First-principles data

With HSE06, we obtain for Ba2TiO3H (Immm, No. 71) a transverse acoustic velocity vT in polycrystalline form of 2.906 km/s and a Debye temperature derived from elastic moduli of 388.9 K.

Calculations on MgIn2Te4 (magnesium indium telluride) (Ama2, No. 40) with r²SCAN yield a transverse acoustic velocity vT in polycrystalline form of 1.634 km/s and a Debye temperature derived from elastic moduli of 163.6 K.

Calculations on HfZn3AlGa2 (C2/c, No. 15) with PET-MAD-S 1.6 (machine-learned potential) yield a transverse acoustic velocity vT in polycrystalline form of 2.571 km/s and a Debye temperature derived from elastic moduli of 326.0 K.

With GGA-PBEsol, we obtain for NiPtF6 (R-3, No. 148) a transverse acoustic velocity vT in polycrystalline form of 2.203 km/s and a Debye temperature derived from elastic moduli of 317.9 K.

With MACE-MPA-0 (machine-learned potential), we obtain for ZrCo2Al (Pm-3m, No. 221) a transverse acoustic velocity vT in polycrystalline form of 2.714 km/s and a Debye temperature derived from elastic moduli of 377.4 K.

Calculations on Rb2LaYO4 (P2/m, No. 10) with r²SCAN yield a transverse acoustic velocity vT in polycrystalline form of 2.881 km/s and a Debye temperature derived from elastic moduli of 361.4 K.

With GGA-PBEsol, we obtain for Cs2Ca2H2Cl3F (Cmme, No. 67) a transverse acoustic velocity vT in polycrystalline form of 2.352 km/s and a Debye temperature derived from elastic moduli of 266.1 K.

Calculations on Rh2CuNiAl2 (Cmmm, No. 65) with PET-OMat-S (machine-learned potential) yield a transverse acoustic velocity vT in polycrystalline form of 2.444 km/s and a Debye temperature derived from elastic moduli of 326.2 K.

Calculations on Cu2SnSiP4 (Aem2, No. 39) with PET-OMAD-S (machine-learned potential) yield a transverse acoustic velocity vT in polycrystalline form of 2.196 km/s and a Debye temperature derived from elastic moduli of 277.0 K.

With PET-OMAD-S (machine-learned potential), we obtain for Ta3AgAu (Fmm2) (Fmm2 order) a transverse acoustic velocity vT in polycrystalline form of 1.937 km/s and a Debye temperature derived from elastic moduli of 251.3 K.

With Stillinger-Weber (force field), we obtain for Cd2Hg2SeTe3 (P1) a transverse acoustic velocity vT in polycrystalline form of 1.619 km/s and a Debye temperature derived from elastic moduli of 169.4 K.

With GGA-PBEsol, we obtain for B5PAs2Sb2 (I-4m2, No. 119) a transverse acoustic velocity vT in polycrystalline form of 4.519 km/s and a Debye temperature derived from elastic moduli of 602.9 K.

With GGA-PBEsol, we obtain for infinite-layer LaNiO2 a transverse acoustic velocity vT in polycrystalline form of 3.180 km/s and a Debye temperature derived from elastic moduli of 454.2 K.

With GGA-PBEsol, we obtain for Ta3Ag (Cmmm, No. 65) (under 8 GPa) a transverse acoustic velocity vT in polycrystalline form of 2.063 km/s and a Debye temperature derived from elastic moduli of 270.5 K.

With GGA-PBEsol, we obtain for HfZrO2Se2 (Pmm2, No. 25) a transverse acoustic velocity vT in polycrystalline form of 2.879 km/s and a Debye temperature derived from elastic moduli of 353.9 K.

With r²SCAN, we obtain for Sc2AsSbO8 (Cmmm, No. 65) a transverse acoustic velocity vT in polycrystalline form of 4.579 km/s and a Debye temperature derived from elastic moduli of 677.7 K.

With r²SCAN, we obtain for Mg2Pb2P3As (C2, No. 5) a transverse acoustic velocity vT in polycrystalline form of 2.225 km/s and a Debye temperature derived from elastic moduli of 246.3 K.

Calculations on Ni3FePt4 (P4/mmm, No. 123) with GGA-PBEsol yield a transverse acoustic velocity vT in polycrystalline form of 2.559 km/s and a Debye temperature derived from elastic moduli of 362.6 K.

Calculations on Cu3BrI2 (Imm2, No. 44) with GGA-PBEsol yield a transverse acoustic velocity vT in polycrystalline form of 1.615 km/s and a Debye temperature derived from elastic moduli of 185.7 K.

With PET-MAD-S 1.6 (machine-learned potential), we obtain for Nb4W2Si3Ge (Immm, No. 71) a transverse acoustic velocity vT in polycrystalline form of 3.362 km/s and a Debye temperature derived from elastic moduli of 447.3 K.

Calculations on LiZn2ScO4 (Ama2, No. 40) with rigid-ion Morse (force field) (remark: doubtful: it relaxed to a cell whose proportions differ from the given one's by over 8%) yield a transverse acoustic velocity vT in polycrystalline form of 2.534 km/s and a Debye temperature derived from elastic moduli of 370.6 K.

Calculations on Ir2CoAl3 (P4/mmm, No. 123) with r²SCAN yield a transverse acoustic velocity vT in polycrystalline form of 3.461 km/s and a Debye temperature derived from elastic moduli of 489.5 K.

With GGA-PBEsol, we obtain for Mg3Co4Ga (P4/mmm, No. 123) a transverse acoustic velocity vT in polycrystalline form of 3.242 km/s and a Debye temperature derived from elastic moduli of 458.1 K.

With GGA-PBEsol, we obtain for Al6VCrMn8 (I4/mmm) (remark: doubtful) a transverse acoustic velocity vT in polycrystalline form of 3.987 km/s and a Debye temperature derived from elastic moduli of 577.3 K.